Computed values

According to r²SCAN+rVV10, tin hexathiohypodiphosphate [C2/m, No. 12] has a hole effective mass along b of 0.36 mₑ, an effective mass of holes at 5° to the a-axis of 0.87 mₑ and an effective hole mass along a direction tilted 5° from the normal to the a–b plane of 1.7 mₑ.
According to r²SCAN+U, Rb4Ni3F10 [I4/mmm] has a m* of holes parallel to the (001) plane of 19 mₑ.